Computed values

Ca3Mg6Ge2Si3 [P63/m] by r2SCAN meta-GGA => density 2.69 g/cm³, energy above competing phases 50 meV/atom, cohesive energy 3.14 eV/atom
RaO [P63/mmc] by r2SCAN meta-GGA => density 8.86 g/cm³, energy above competing phases -544 meV/atom, cohesive energy 4.68 eV/atom